Within r²SCAN, cubic Pd in Fm-3m (under [111] uniaxial tensile stress) (remark: a lower, probably false magnetic state was set aside) is found to have a length of the most stretched Pd–Pd bond at 0% tensile strain of 2.765 angstrom, a length of the most stretched Pd–Pd bond at 1% tensile strain of 2.780 angstrom, a length of the most stretched Pd–Pd bond at 2.5% tensile strain of 2.804 angstrom, a length of the most stretched Pd–Pd bond at 5% tensile strain of 2.845 angstrom and a length of the most stretched Pd–Pd bond at 7.5% tensile strain of 2.887 angstrom.